hybrid DFT (HSE06) predicts that MgV4AlC2 (space group P-6m2) has a mean density of states in a window of roughly ±0.2 eV centred on E_F of 0.415 states/eV per atom.